DFT results

amorphous Al$_2$O$_3$ surface with an F coverage of 7.2 nm⁻², reaction Al(py)* + pyridine(g) → Al(py)2* (py = pyridine) at a top Al atom (originally bonded to 2 O and 2 F), 1.11 nm² cell | RPBE//r²SCAN+rVV10 (remark: not checked against measurements; a state may be metastable; crowded by its periodic images; one patch of a glass that a learned potential made; the surface is metastable, as it has a lower form) | reaction energy of the ligand uptake step 0.21 eV
chlorinated monoclinic HfO2(-111), with 9.2 Cl per nm², reaction Hf* + Cl* + HBr(g) → HfBr* + HCl(g) at a top Hf atom (originally bonded to 4 O and 3 Cl), 1.31 nm² cell | ωB97M-V//r²SCAN+rVV10 (remark: not checked against measurements; includes the strain of a crowded layer; may include a rearrangement of the surface) | reaction energy of the ligand uptake step 0.02 eV